According to r²SCAN+rVV10, a surface W atom (bonded to H and 10 W, and to 2 C of the adsorbate; 0.1 Å above the adsorbate-free surface's top heavy atom) beside reacted GaEt3 (split into C4H10Ga (on W) and C2H5 (on W)) on bare W(110) (coverage 0.88 per nm²) (remark: other products may be lower) has a W-H bond distance of 2.02 Å, a length of the shortest tungsten–tungsten bond of 2.74 Å, a d_max(W–W) of 3.19 Å, a distance from W to the nearest C atom of the adsorbate of 2.34 Å and a distance from W to its farthest bonded C neighbour in the adsorbate of 2.51 Å.
At the rev-vdW-DF2 level, SiHF adsorbed on Ir(211) (remark: this method missed its lab check; some starts fell apart, so it may be short-lived) shows a formation energy E_f with respect to gaseous HF, SiH4 and H2 of -3.18 eV.
According to HSE06-D3(BJ)//r²SCAN+rVV10, the reaction N-H* + AsH3 → N-AsH2* + H2 on amorphous Si3N4 with 4.3 NH2 and 4.3 NH per nm² (1.16 nm² cell) (remark: not checked against measurements; its edge-sharing tetrahedra may be unusually reactive; one patch of a glass that a learned potential made; the slab has a lower form) has a reaction energy before product desorption, relative to the separated reactants of 0.20 eV, an energy of the separated products relative to the separated reactants of 0.34 eV and a gaseous product desorption energy of 0.14 eV.
At the DD-PBE0 level, N on O's site in amorphous In-Ga oxide (In:Ga = 1:2) (at an O site originally bonded to Ga at 1.93 Å, Ga at 1.95 Å, Ga at 1.97 Å, In at 2.15 Å) (remark: a learned potential made the glass; not checked against measurements, and a related check on crystals missed; a single hole may be bound too weakly; one site in one model; may include the glass's own relaxation; includes a lasting rearrangement of the glass) shows a donor ionization energy (+/0) of 1.28 eV, a (0/−) CTL below the CBM of 1.08 eV, a (+/0) CTL above the VBM of 2.72 eV and an acceptor ionization energy (0/−) of 2.92 eV.
At the transition-state theory on RPBE with PBEsol's prefactor level, an Ir adatom on Ti(0001) (remark: the same calculation in r2SCAN+rVV10 missed its lab check on barriers) shows a hopping rate per path in the easiest direction at 25 °C of 2.3e+07 s⁻¹, a hopping rate per path in the easiest direction at 100 °C of 2.3e+08 s⁻¹, a hopping rate per path in the easiest direction at 250 °C of 3.1e+09 s⁻¹ and a hopping rate per path in the easiest direction at 400 °C of 1.3e+10 s⁻¹.
At the r²SCAN level, C_i at the Σ9(221)[1-10] STGB in NiAl (CsCl type) (GB solute coverage = 1.35 atoms nm⁻²) (remark: a lower structure may exist) shows a d_min(C-Ni) of 1.91 Å, a d_min(C-Al) of 1.99 Å, a Bader charge qB of the C impurity of -2.35 e and a dilation normal to the GB plane relative to the clean GB of 0.03 Å.
According to r²SCAN+rVV10, polar orthorhombic (Pca21) Hf0.5Zr0.5O2 with La on 3.12% of the cation sites, Ga on 3.12% of the cation sites and compensating vacancies on 1.56% of the O sites (stress-free, one quasi-random Hf15Zr15LaGaO63 cell) has a La effective coordination number of 6.4, a mean bond distance of La to its bonded neighbours of 2.414 Å, a Hf effective coordination number of 6.7, a mean bond distance of Hf to its bonded neighbours of 2.128 Å, a Zr effective coordination number of 6.7 and a mean bond distance of Zr to its bonded neighbours of 2.144 Å.
According to RPBE on rescaled r²SCAN geometries, one fluorine atom introduced into the amorphous Ti35Al15N50 structure (ensemble average over cells, strongest binding site half occupied when equilibrated with ideal F2 gas) (remark: not checked against measurements; a most stable site has a host atom moved to another place, and a lower one may have been missed; a learned potential made the glass) has a log10 of the gas pressure in bar at 25 °C of -135.5, a log10 of the gas pressure in bar at 100 °C of -106.5 and a log10 of the gas pressure in bar at 400 °C of -55.2.
At the harmonic transition-state theory on RPBE//rev-vdW-DF2 level, CH3NCCH2* + O* → CH2CNCH2* + OH* on Cu(111) shows a log10 of the forward rate constant in s⁻¹ at 200 °C, per site at unit coverages of 6.5, a log10 of the forward rate constant in s⁻¹ at 300 °C, per site at unit coverages of 7.6, a log10 of the forward rate constant in s⁻¹ at 400 °C, per site at unit coverages of 8.3 and a log10 of the backward rate constant in site⁻¹ s⁻¹ at 300 °C and unit coverages of 4.9.
At the ωB97M-V/C-PCM//B3LYP-D4 level, the aqueous cleavage of the Si-Si bond of SiH2(OH)-SiH2SiH3 (a cluster model of silicon) by OH⁻ (3 further explicit waters, etchant at 1 mol/L, associative path) (remark: this method missed its lab check; the change with temperature is unreliable) shows a base-10 logarithm of the per-bond Eyring rate in s⁻¹ at 80 °C and an etchant concentration of 1 mol L⁻¹ of 5.8.
According to rev-vdW-DF2, NiO(tmeda) adsorbed on Ni(111) (tmeda: tetramethylethylenediamine) has a shortest Ni_ads–Ni_surf distance of 2.48 Å, a shortest O-Ni distance (adsorbate O, surface Ni) of 1.87 Å, a maximum Ni-N bond length within the adsorbate of 2.09 Å, a maximum C-N bond length within the adsorbate of 1.49 Å, a carbon–carbon bond length in the adsorbate of 1.51 Å and a Ni–O bond distance in the adsorbate of 1.83 Å.
According to transition-state theory on rev-vdW-DF2//r²SCAN+rVV10 (no better than guessing on published processes), the initial uptake of HfCl4 after the inhibitor ethanol (100 Pa; a layer with a one-molecule gap in each cell wherever it stays) on adsorbate-free TiN(100) paired with non-crystalline SiO2 bearing 4.1 OH per square nanometre (p_precursor = 10 Pa) (remark: this method missed its lab check on sticking probabilities; first steps on ideal surfaces, not a film's selectivity; one patch of a glass that a learned potential made; the slab has a lower form; this approach missed its lab check on selectivity; uptake on TiN(100) is rough) has a log10 of the uptake rate on TiN(100) over that on SiO2 at 150 °C of -4.0, a log10 of the uptake rate on TiN(100) over that on SiO2 at 250 °C of -3.7 and a log10 of the uptake rate on TiN(100) over that on SiO2 at 350 °C of -3.2.